Simulation summary

Formula, Space group, Case, Theory, Remark, Result
Rb2K2SeS, Pmn21, -, optB88-vdW, doubtful: it includes the strain energy of another functional's geometry, formation energy from the elements -1.24 eV per atom
Al6PAs5, "C222, orthorhombic", -1.5% biaxial strain parallel to (001), DD-r2SCANH, -, calculated E_gap 2.09 eV